First-principles data

* BeNi2Si (space group P4/mmm): PET-OMat-S (machine-learned potential) elastic constant C44 115.5 GPa, Poisson's ratio (Hill average) 0.368
* Fe3GaAl2 (space group P4/mmm): r2SCAN meta-GGA (remark: doubtful: it relaxed to a cell whose proportions differ from the given one's by over 8%) elastic constant C44 57.22 GPa, largest spin moment on one atom 2.264 μB, orbital moment of the most magnetic element 0.034 μB
* CrIr (space group P4/mmm), on the lattice of VIr: MACE-MPA-0 (machine-learned potential) elastic constant C44 172.9 GPa, Poisson's ratio (Hill average) 0.171, longitudinal speed of sound in a polycrystal 5.193 km/s, transverse speed of sound in a polycrystal 3.272 km/s, elastic Debye temperature 446.8 K
* Au3NbSe3Te (space group R3m, #160): PET-OMat-S+D3(BJ) (machine-learned potential) elastic constant C44 19.14 GPa, Poisson's ratio (Hill average) 0.259, longitudinal speed of sound in a polycrystal 2.618 km/s, transverse speed of sound in a polycrystal 1.494 km/s, elastic Debye temperature 163.9 K
* Ga5Al2As4Bi3 (space group R3m, #160): PET-OMAD-S (machine-learned potential) elastic constant C44 23.26 GPa, Poisson's ratio (Hill average) 0.286, longitudinal speed of sound in a polycrystal 3.719 km/s, transverse speed of sound in a polycrystal 2.037 km/s, elastic Debye temperature 227.1 K
* CuInSn (space group R-3m, #166): PET-OMat-S (machine-learned potential) elastic constant C44 24.22 GPa, Poisson's ratio (Hill average) 0.331, longitudinal speed of sound in a polycrystal 3.368 km/s, transverse speed of sound in a polycrystal 1.691 km/s, elastic Debye temperature 200.9 K
* Ta7W (space group R-3m, #166): EAM (force field) elastic constant C44 68.85 GPa, Poisson's ratio (Hill average) 0.335, longitudinal speed of sound in a polycrystal 4.248 km/s, transverse speed of sound in a polycrystal 2.116 km/s, elastic Debye temperature 271.2 K
* Ga2Al4Sb5P (space group P3m1, #156): PET-OMat-S (machine-learned potential) elastic constant C44 24.26 GPa, Poisson's ratio (Hill average) 0.259, Vickers hardness (empirical estimate) 4.327 GPa, longitudinal speed of sound in a polycrystal 4.521 km/s, transverse speed of sound in a polycrystal 2.579 km/s, elastic Debye temperature 279.4 K